Computed values

Task: estimate the r2SCAN+rVV10 result for a Cl atom (in CH3AlCl; bonded to Al, and to Hf of the surface; accepting an H bond from O) of the adsorbed product of the step O-H* + AlMe2Cl → O-AlMeCl* + CH4 on HfO2(001) (monoclinic, hydroxylated, bridging OH at 7.6 nm⁻²) (0.95 nm⁻² coverage) (remark: the product may have lower forms).
Answer: d_Cl-Al 2.36 angstrom, Cl(adsorbate)-Hf(surface) bond distance 2.68 angstrom, accepted H-bond length (H···acceptor, O donor) 2.34 angstrom and vertical offset Δz from the highest non-H atom of the pre-adsorption surface 1.2 angstrom

Task: estimate the harmonic transition-state theory on optB88-vdW//rev-vdW-DF2 result for the reaction CH3CH(CH3)OH* → CH3C(CH3)OH* + H* on Mo(110) precovered with 1.7 PhEt per nm² (1.75 nm² cell, PhEt: ethylbenzene) (remark: the same calculation in rev-vdW-DF2 missed its lab check on clean surfaces' barriers; the search may have missed a lower arrangement of the layer; any barrier to entering the layer is left out; may be too fast, as any rise to the separated fragments isn't counted).
Answer: common logarithm of the reaction probability per surface collision from the gas phase at 300 °C, layer blocking not included -4.1

Q: What does r2SCAN+rVV10 give for one Xe atom in amorphous GeS2 (at one cell's bottleneck, centred 1.48 Å from the nearest atom of the undisturbed glass, closest contact Xe to S 3.29 Å, at the transition state) (remark: a learned potential made the glass; the barrier is only a lower bound for its path; the top is approximate, as no saddle converged)?
A: The Bader charge on Xe is 0.03 e, the maximum displacement magnitude among the glass matrix atoms is 2.19 angstrom and the strain energy E_strain of the host glass is 1.13 eV.

Task: estimate the r2SCAN result for an interstitial Cu in 42% H a-SiC:H (q = +1 e, averaged over the simulation cells) (remark: not checked against measurements; the glass is a bond-switching model).
Answer: diffusion barrier for 10 Å of travel starting at the global-minimum site 1.41 eV

Task: estimate the HSE06 ΔSCF on r2SCAN+rVV10 geometries result for a C atom (in C9H21O3Ti; bonded to H, O and 2 C; C-O 1.44 Å, C-C 1.51 to 1.52 Å; one of 2 alike) of the adsorbed product of the step Ti(OiPr)4 → Ti(OiPr)3* + OiPr* on bare (10-10) facet of hexagonal wurtzite ZnO (0.75 nm⁻² coverage) (remark: not checked against measurements; the product may have lower forms).
Answer: core-level C 1s binding-energy shift (relative to C bonded to H, O and 2 C in gaseous Ti(OiPr)4) -0.33 eV

Task: estimate the r2SCAN with HSE06 band edges result for Ag_i in ferroelectric LiNbO3 (atoms exchanged with reservoirs of the pure elements) (remark: a lower state may be missing; the guest may have taken a host atom's site; not checked against measurements).
Answer: formation energy (E_F = E_g/2) 1.78 eV and most stable charge state with the Fermi level at midgap 1 e

Task: estimate the PBE0-D3(BJ)//ωB97X-D3(BJ) result for the gas-phase dissociation MnCp(CO)(N2) → MnCp(CO) + N2 (remark: not checked against measurements; a ground state's spin is unsure).
Answer: D_0 0.23 eV

Q: What does r2SCAN give for an O atom (bonded to 1 In and 2 Ga; to 2 In and 2 Ga without the defect; 1.53 Å from the defect) at interstitial H (charge -1; as a hydroxyl; nearest metals Ga at 2.3 Å, In at 2.3 Å, In at 2.6 Å, In at 2.9 Å and Ga at 2.9 Å) in amorphous In-Ga-Zn oxide (In:Ga:Zn = 3:2:1) (remark: not checked against measurements; a learned potential made the glass; it may ionize in a larger cell; metals trap two of the electrons, and in HSE06 such forms are almost never as stable as charge +1; without the cell's charged background, about 0.2 eV higher per unit of positive charge; with the core hole its sign may differ)?
A: The initial-state O 1s binding energy relative to the average for oxygen in the defect-free film is 0.00 eV and the defect-induced initial-state shift in the O 1s binding energy of the same atom is -0.34 eV.

Q: What does r2SCAN give for Sr and Hf co-doped wurtzite AlN (12.5% and 12.5% of cation sites, respectively) (stress-free, single Al36Sr6Hf6N48 special quasirandom structure, collective polarization reversal through the hexagonal-BN-like intermediate) (remark: not checked against measurements)?
A: The energy offset of the reversed-polarization state from the starting state, without dopant migration is -13.9 meV per formula unit and the spontaneous polarisation along c, taken as half the switched charge is 118.0 μC/cm2.

Task: estimate the r2SCAN on HSE06 geometries result for the Zr_La–Si_La pair in hexagonal La2O3 (P-3m1) (charge +1, spin 1/2, about Cs symmetry, nucleus: Si with 4 O at 1.64 to 1.70 Å, 1 Zr at 3.09 Å and 2 La at 3.23 Å, part of the defect, 3.09 Å from the atom with the most spin) (remark: this charge is never the stable one; the isotropic part lacks core polarization).
Answer: A_iso(²⁹Si) -38.8 MHz and b(²⁹Si) (A∥ = a + 2b) -0.40 MHz

Q: What does RPBE//r2SCAN+rVV10 give for the ligand transfer F* + SiHCl(CH3)2 → Cl* + SiHF(CH3)2, which hands Cl to a top Ca atom (originally bonded to 7 F) on CaF2(111) slab (simulation cell with a 1.52 nm² cross-section parallel to the surface) (remark: not checked against measurements)?
A: The initial-state adsorption energy E_ads (negative values indicate binding) is 0.21 eV, the overall reaction energy, separated reactants to separated products is -0.32 eV, the reaction energy to the adsorbed products, referenced to the separated reactants, excluding desorption is -0.13 eV and the desorption energy of the product molecule is -0.19 eV.

Task: estimate the DD-PBE0 on HSE06 geometries result for Ag_In in c-In2O3 (charge +1, spin 1/2, on the In site with 6 O at a mean 2.18 Å, about Ci symmetry, nucleus: In with 6 O at 2.13 to 2.22 Å, 3.87 Å from the atom with the most spin, mean of 2 alike).
Answer: atomic spin population (Voronoi partitioning) 0.000 electrons

Q: What does r2SCAN give for Ir migration by the interstitial mechanism in TiB2 (P6/mmm)?
A: The q_Bader(Ir) at the transition state is -1.05 e, the local magnetic moment on Ir in the transition state is 0 Bohr magnetons, the saddle-point relaxation volume is 26.7 Å3, the minimum Ir-B distance at the transition state is 1.96 angstrom and the minimum Ir-Ti distance at the transition state is 2.10 angstrom.

Q: What does r2SCAN+rVV10 give for the band of the symmetric N-H stretch of NH2 bonded to Si (2 modes per cell) at the reacting site after the step N-H* + HfCl4 → N-HfCl3* + HCl on α-cristobalite SiO2(101) with 4.9 NH2 per nm² (1.6 nm² cell) (remark: not checked against measurements; one of several forms of this termination; the product may have lower forms)?
A: The I_IR per cell (E ⊥ surface) is 11 km/mol.

Q: What does PBEsol give for the band of the symmetric Ge-H stretch of GeH3 bonded to Sn (one mode per cell) at the reacting site after the step Ge2H6(g) → GeH3* + GeH3* (at the two atoms of one dimer (bare Si and bare Sn)) on otherwise H-covered Si(001)-2×1 (2.4 nm² cell) (remark: the product may have lower forms)?
A: The harmonic vibrational frequency is 2064 cm^-1.

Task: estimate the HSE06 result for Li on Al's site next to Ti on Al's site in wurtzite AlN (P63mc) (charge +1, spin 1, about C1 symmetry, nucleus: Al with 4 N at 1.87 to 1.89 Å, 4.61 Å from the atom with the most spin) (remark: the ground state is unsure; the isotropic part lacks core polarization).
Answer: smallest-magnitude principal component of A(²⁷Al) -12.4 MHz, aluminum-27 A-tensor principal value ranked second by magnitude -14.1 MHz and aluminum-27 A-tensor principal value with the largest magnitude -14.5 MHz